crystal	symmetry	system	theory	remark	result
VPd	P4/nmm, tetragonal	(001) surface, thickness t = 17.8 Å	LDA	-	average DOS within approximately ±0.2 eV of the Fermi level 1.281 states/eV per atom
Mg2Rh3In	Cmmm, orthorhombic	(010) surface, thickness t = 13.2 Å	r2SCAN+D3(BJ)	-	average DOS within approximately ±0.2 eV of the Fermi level 0.484 states/eV per atom
V3Ag2	I4/mmm	(110) surface, 6.4 Å film	HSE06	-	average DOS within approximately ±0.2 eV of the Fermi level 0.478 states/eV per atom
YAuSi	Pnma, orthorhombic	(001) surface, thickness t = 11.6 Å	r²SCAN	-	average DOS within approximately ±0.2 eV of the Fermi level 0.537 states/eV per atom
HfZrTaSe6	R3, rhombohedral	nanosheet, 2 monolayers	LDA	-	average DOS within approximately ±0.2 eV of the Fermi level 0.420 states/eV per atom
ScPt2Si	Cmcm, orthorhombic	-	PBEsol	-	average DOS within approximately ±0.2 eV of the Fermi level 0.282 states/eV per atom
FeCo2Ni4	R3m, rhombohedral	-	r²SCAN	-	average DOS within approximately ±0.2 eV of the Fermi level 0.919 states/eV per atom; spin polarisation of the electronic states near the Fermi level -70.41 %; maximum local spin moment 2.878 Bohr magnetons
uranium monosilicide (USi)	Pnma, orthorhombic	(010) surface, thickness t = 7.0 Å	PBEsol	-	average DOS within approximately ±0.2 eV of the Fermi level 2.163 states/eV per atom; spin polarisation of the electronic states near the Fermi level 22.77 %
Nb4Rh	R-3m	(10-11) surface, 11.4 Å film	LDA	-	average DOS within approximately ±0.2 eV of the Fermi level 1.059 states/eV per atom
NbNiGe	Pnma	(100) surface, 9.4 Å film	LDA	-	average DOS within approximately ±0.2 eV of the Fermi level 0.944 states/eV per atom
CaLa2Pt2PdSn3	Amm2, orthorhombic	(010) surface, thickness t = 13.1 Å	r²SCAN	-	average DOS within approximately ±0.2 eV of the Fermi level 0.430 states/eV per atom
D019 Ti3Sn	P63/mmc	(10-11) surface, 10.3 Å film	LDA	-	average DOS within approximately ±0.2 eV of the Fermi level 1.394 states/eV per atom
NiSbO2	C2221	-	HSE06	-	average DOS within approximately ±0.2 eV of the Fermi level 0.066 states/eV per atom; spin polarisation of the electronic states near the Fermi level -68.90 %; maximum local spin moment 1.073 Bohr magnetons
Y3BiTe2	C2/m, monoclinic	-	MS-B86bl	-	average DOS within approximately ±0.2 eV of the Fermi level 0.488 states/eV per atom
1T-PdSe2	P-3m1	sheet, 4 layers	r2SCAN+rVV10	-	average DOS within approximately ±0.2 eV of the Fermi level 0.378 states/eV per atom
TaCu2Zn3	P4/mmm, tetragonal	-	PBEsol	-	average DOS within approximately ±0.2 eV of the Fermi level 0.359 states/eV per atom; G_Hill 66.23 GPa; polycrystalline Young's modulus (Hill) 173.3 GPa; elastic stiffness constant C11 232.7 GPa; elastic stiffness constant C12 103.0 GPa; elastic stiffness constant C13 131.5 GPa
MgLa2P2	P4/mbm, tetragonal	-	HSE12s	-	average DOS within approximately ±0.2 eV of the Fermi level 0.134 states/eV per atom
Sr4Cu2Al3	C2/m, monoclinic	-	HSE06	-	average DOS within approximately ±0.2 eV of the Fermi level 0.510 states/eV per atom
Zr8C3N2	C2/m, monoclinic	(110) surface, thickness t = 11.1 Å	LDA	-	average DOS within approximately ±0.2 eV of the Fermi level 0.724 states/eV per atom
Fe5Sn	P-3m1, trigonal	(10-10) surface, thickness t = 7.1 Å	PBEsol	-	average DOS within approximately ±0.2 eV of the Fermi level 0.864 states/eV per atom; spin polarisation of the electronic states near the Fermi level -33.54 %; maximum local spin moment 2.480 Bohr magnetons
SrGaSi	P-6m2, hexagonal	(11-20) surface, thickness t = 4.2 Å	PBEsol	doubtful	average DOS within approximately ±0.2 eV of the Fermi level 0.911 states/eV per atom
CoAu3Cu2Sn6	C2/m	(100) surface, 19.4 Å film	PBEsol	-	average DOS within approximately ±0.2 eV of the Fermi level 0.479 states/eV per atom
Hf4C2AsSe	P-6m2	(11-20) surface, 6.8 Å film	HSE06	-	average DOS within approximately ±0.2 eV of the Fermi level 0.296 states/eV per atom
Co2Pt3Cu	P4/mmm, tetragonal	(101) surface, thickness t = 5.2 Å	r²SCAN	-	average DOS within approximately ±0.2 eV of the Fermi level 0.782 states/eV per atom; spin polarisation of the electronic states near the Fermi level -36.26 %; maximum local spin moment 2.276 Bohr magnetons